Calculations on electrons in BaBiVO5 (P-1) with HSE06+SOC yield a Seebeck coefficient at 300 K (doping 1e+18 per cm³) of -658 μV/K, a Seebeck coefficient at 300 K (doping 1e+19 per cm³) of -460 μV/K, a Seebeck coefficient at 300 K (doping 1e+20 per cm³) of -266 μV/K and a Seebeck coefficient at 300 K (doping 1e+21 per cm³) of -97 μV/K. Calculations on free carriers (electrons) in Na<sub>2</sub>PdSe<sub>2</sub> (Cmc2<sub>1</sub>) with HSE06+SOC yield a Seebeck coefficient at 300 K (doping 1e+18 per cm³) of -569 μV/K, a Seebeck coefficient at 300 K (doping 1e+19 per cm³) of -371 μV/K, a Seebeck coefficient at 300 K (doping 1e+20 per cm³) of -179 μV/K and a Seebeck coefficient at 300 K (doping 1e+21 per cm³) of -44 μV/K. With r²SCAN+SOC, we obtain for electrons in LaIrO3 (Pnma) (remark: The undoped crystal's own electrons and holes change the coefficient by 10 μV/K or more up to 10¹⁹ per cm³ at 900 K, and the second set's often at heavier doping and lower temperature too. Those values hang on the gap, and on giving electrons and holes the same relaxation time. r2SCAN usually makes a gap too narrow. HSE06 gives these bands a gap of 2.16 eV) a Seebeck coefficient at 300 K (doping 1e+18 per cm³) of -665 μV/K, a Seebeck coefficient at 300 K (doping 1e+19 per cm³) of -468 μV/K, a Seebeck coefficient at 300 K (doping 1e+20 per cm³) of -279 μV/K and a Seebeck coefficient at 300 K (doping 1e+21 per cm³) of -132 μV/K. Calculations on free carriers (electrons) in TlSe-type thallium monosulfide with HSE06+SOC yield a Seebeck coefficient at 300 K (doping 1e+18 per cm³) of -466 μV/K, a Seebeck coefficient at 300 K (doping 1e+19 per cm³) of -272 μV/K, a Seebeck coefficient at 300 K (doping 1e+20 per cm³) of -107 μV/K and a Seebeck coefficient at 300 K (doping 1e+21 per cm³) of -47 μV/K. Calculations on hole transport in bismuth tungsten oxide (Aea2) with HSE06+SOC yield a Seebeck coefficient at 300 K (doping 1e+19 per cm³) of 536 μV/K, a Seebeck coefficient at 300 K (doping 1e+20 per cm³) of 339 μV/K and a Seebeck coefficient at 300 K (doping 1e+21 per cm³) of 151 μV/K. Calculations on free carriers (electrons) in SrIn<sub>2</sub> (P6<sub>3</sub>/mmc) with HSE06+SOC yield a Seebeck coefficient at 300 K (doping 1e+18 per cm³) of -22 μV/K, a Seebeck coefficient at 300 K (doping 1e+19 per cm³) of -22 μV/K, a Seebeck coefficient at 300 K (doping 1e+20 per cm³) of -23 μV/K and a Seebeck coefficient at 300 K (doping 1e+21 per cm³) of -31 μV/K. Calculations on free carriers (electrons) in langasite-type La<sub>3</sub>Ga<sub>5</sub>HfO<sub>14</sub> with r²SCAN+SOC yield a Seebeck coefficient at 300 K (doping 1e+18 per cm³) of -388 μV/K, a Seebeck coefficient at 300 K (doping 1e+19 per cm³) of -198 μV/K and a Seebeck coefficient at 300 K (doping 1e+20 per cm³) of -61 μV/K. Calculations on hole transport in PbSnTe<sub>2</sub> (P4/mmm) with HSE06+SOC yield a Seebeck coefficient at 300 K (doping 1e+18 per cm³) of 54 μV/K, a Seebeck coefficient at 300 K (doping 1e+19 per cm³) of 120 μV/K, a Seebeck coefficient at 300 K (doping 1e+20 per cm³) of 42 μV/K and a Seebeck coefficient at 300 K (doping 1e+21 per cm³) of 41 μV/K. Calculations on electrons in Cd4Te3Se (P-43m) with r²SCAN+SOC yield a Seebeck coefficient at 300 K (doping 1e+18 per cm³) of -194 μV/K and a Seebeck coefficient at 300 K (doping 1e+19 per cm³) of -64 μV/K. With HSE06+SOC, we obtain for free carriers (electrons) in Ba<sub>5</sub>Ti<sub>2</sub>N<sub>6</sub> (P-1) a Seebeck coefficient at 300 K (doping 1e+18 per cm³) of -508 μV/K, a Seebeck coefficient at 300 K (doping 1e+19 per cm³) of -312 μV/K, a Seebeck coefficient at 300 K (doping 1e+20 per cm³) of -134 μV/K and a Seebeck coefficient at 300 K (doping 1e+21 per cm³) of -36 μV/K. Calculations on free carriers (electrons) in AsSeS (C2/m) with r²SCAN+SOC (remark: The undoped crystal's own electrons and holes change the coefficient by 10 μV/K or more up to 10¹⁹ per cm³ at 600 K and up to 10²⁰ at 900 K, and the second set's often at heavier doping and lower temperature too. Those values hang on the gap, and on giving electrons and holes the same relaxation time. r2SCAN usually makes a gap too narrow. HSE06 gives these bands a gap of 0.69 eV) yield a Seebeck coefficient at 300 K (doping 1e+18 per cm³) of -414 μV/K, a Seebeck coefficient at 300 K (doping 1e+19 per cm³) of -226 μV/K, a Seebeck coefficient at 300 K (doping 1e+20 per cm³) of -81 μV/K and a Seebeck coefficient at 300 K (doping 1e+21 per cm³) of -30 μV/K. With r²SCAN+SOC, we obtain for hole transport in ordered Hf<sub>0.5</sub>Zr<sub>0.5</sub>O<sub>2</sub> (P2<sub>1</sub>) a Seebeck coefficient at 300 K (doping 1e+18 per cm³) of 631 μV/K, a Seebeck coefficient at 300 K (doping 1e+19 per cm³) of 434 μV/K, a Seebeck coefficient at 300 K (doping 1e+20 per cm³) of 247 μV/K and a Seebeck coefficient at 300 K (doping 1e+21 per cm³) of 118 μV/K.